Crystal  Case  Theory  Result
gaseous ZrI4⁺  doublet, cation of: zirconium tetraiodide  ωB97X-D3(BJ)  Hirshfeld charge on the Zr atom 0.45 e; least positive Hirshfeld charge on one I atom 0.06 e; most positive Hirshfeld charge on one I atom 0.21 e; Hirshfeld spin population on the Zr atom -0.01; lowest Hirshfeld spin population on one I atom 0.01; highest Hirshfeld spin population on one I atom 0.50
gaseous ZrEtCl2⁺  singlet, cation of: dichloro(ethyl)zirconium  ωB97X-D3(BJ)  Hirshfeld charge on the Zr atom 0.94 e; Hirshfeld charge on the ethyl ligand 0.20 e; Hirshfeld charge on each Cl atom -0.07 e
gaseous ZrCp(NMe2)⁺  doublet, rearranged, cation of: (cyclopentadienyl)(dimethylamido)zirconium  ωB97X-D3(BJ)  Hirshfeld charge on the Zr atom 0.73 e; Hirshfeld spin population on the Zr atom 0.88
gaseous ZrO(OH)2⁻  doublet, anion of: dihydroxooxozirconium  ωB97X-D3(BJ)  Hirshfeld charge on the Zr atom 0.24 e; Hirshfeld charge on the lone O on the central Zr -0.60 e; Hirshfeld charge on each hydroxo ligand -0.32 e; Hirshfeld spin population on the Zr atom 0.97; Hirshfeld spin population on the lone O on the central Zr 0.00; Hirshfeld spin population on each hydroxo ligand 0.01